DFT results

Cu incorporated on the La sublattice in A-La2O3 was studied in r²SCAN, where its distance between Cu and its nearest neighbor O in the 0 charge state equals 1.84 Å, its magnitude of the Cu displacement from its lattice site for defect charge 0 equals 1.07 Å, its distance between Cu and its nearest neighbor O in the -1 charge state equals 1.91 Å, its magnitude of the Cu displacement from its lattice site for defect charge -1 equals 1.03 Å, its distance between Cu and its nearest neighbor O in the -2 charge state equals 1.84 Å and its magnitude of the Cu displacement from its lattice site for defect charge -2 equals 1.07 Å.